GGA-PBE predicts that GeBiSbTe4 (space group C2/m) (+2% (001) biaxial strain, out-of-plane dimension fixed) has a mean NN distance of 2.989 angstrom, a minimum distance from Bi to its nearest neighbors of 3.102 angstrom and a distance from Bi to its farthest first-shell neighbor of 3.451 angstrom.
GGA-PBE predicts that Cs3KRb2Cl3Br3 (space group Cmm2) (+3.6% (010) biaxial strain, out-of-plane dimension fixed) has a mean NN distance of 3.583 angstrom, a minimum distance from Rb to its nearest neighbors of 3.559 angstrom and a distance from Rb to its farthest first-shell neighbor of 4.484 angstrom.
r²SCAN predicts that TaWMo2P4 (space group Amm2) (+2% (001) biaxial strain, out-of-plane dimension fixed) has a mean NN distance of 2.496 angstrom, a minimum distance from P to its nearest neighbors of 2.484 angstrom and a distance from P to its farthest first-shell neighbor of 2.544 angstrom.
GGA-PBEsol gives Ca2Pd2Ge (space group Fdd2) (+1% biaxial strain in the (100) plane, other dimensions held) a mean NN distance of 2.711 angstrom, a minimum distance from Ge to its nearest neighbors of 2.489 angstrom and a distance from Ge to its farthest first-shell neighbor of 2.519 angstrom.
GGA-PBE predicts that In2GaAlO6 (space group P-6m2) (+1% (0001) biaxial strain, out-of-plane dimension fixed) has a mean NN distance of 1.996 angstrom, a minimum distance from Al to its nearest neighbors of 1.892 angstrom and a distance from Al to its farthest first-shell neighbor of 1.941 angstrom.
GGA-PBE gives Ga2Al2GeO8 (space group Cm) (+1.6% (001) biaxial strain, out-of-plane dimension fixed) a mean NN distance of 1.858 angstrom, a minimum distance from Al to its nearest neighbors of 1.790 angstrom and a distance from Al to its farthest first-shell neighbor of 2.036 angstrom.
GGA-PBEsol gives ZrTi5N6 (space group C2/m) (+1.5% uniaxial strain along [100], other dimensions held) a mean NN distance of 2.100 angstrom, a minimum distance from N to its nearest neighbors of 2.070 angstrom and a distance from N to its farthest first-shell neighbor of 2.214 angstrom.
GGA-PBE predicts that GaAlBP3 (space group C2221) (shear strain of +1.5% between the [010] and [001] directions) has a mean NN distance of 2.132 angstrom, a minimum distance from P to its nearest neighbors of 2.009 angstrom and a distance from P to its farthest first-shell neighbor of 2.039 angstrom.
GGA-PBEsol gives TiVFe2 (space group P4/mmm) (+2% (001) biaxial strain, out-of-plane dimension fixed) a mean NN distance of 2.506 angstrom, a minimum distance from Fe to its nearest neighbors of 2.489 angstrom and a distance from Fe to its farthest first-shell neighbor of 3.015 angstrom.
r²SCAN predicts that a 2D sheet of VCl3 (remark: not the ground state) has a mean NN distance of 2.380 angstrom, a height difference Δz between the highest and lowest atoms of 2.727 angstrom, a lattice parameter a of 6.052 angstrom and a mean V-site bond distance (CN = 6) of 2.380 angstrom.
DFT-LDA predicts that a sheet of GeBi2STe3 has a mean NN distance of 2.885 angstrom, a height difference Δz between the highest and lowest atoms of 10.52 angstrom, a lattice parameter a of 4.145 angstrom and an avg. 1NN shell distance (Bi site) of 2.973 angstrom.
GGA-PBE gives HfSnSi2O8 (space group I-4m2) (shear strain of +3% between the [100] and [001] directions) a mean NN distance of 1.718 angstrom, a minimum distance from Sn to its nearest neighbors of 2.115 angstrom and a distance from Sn to its farthest first-shell neighbor of 2.361 angstrom.
GGA-PBE predicts that a 2D sheet of WSe2 (both in-plane lattice constants changed by -1.2%) has a mean NN distance of 2.554 angstrom, a height difference Δz between the highest and lowest atoms of 3.806 angstrom, a minimum distance from W to its nearest neighbors of 2.526 angstrom and a distance from W to its farthest first-shell neighbor of 2.777 angstrom.
GGA-PBE predicts that ordered InAs0.75P0.25 (space group P-43m) (uniaxial strain ∥ [001]: +2.25%, transverse dimensions constant) has a mean NN distance of 2.646 angstrom, a minimum distance from In to its nearest neighbors of 2.623 angstrom and a distance from In to its farthest first-shell neighbor of 2.685 angstrom.
PBE+D3(BJ) gives ordered In0.25Ga0.75S (space group P3m1) (constrained to the InGa3Se4 lattice) a mean NN distance of 2.454 angstrom and a mean S-site bond distance (CN = 3) of 2.454 angstrom.
r²SCAN predicts that YSc4InN6 (space group Cm) (+2% (100) biaxial strain, out-of-plane dimension fixed) has a mean NN distance of 2.262 angstrom, a minimum distance from N to its nearest neighbors of 2.202 angstrom and a distance from N to its farthest first-shell neighbor of 2.436 angstrom.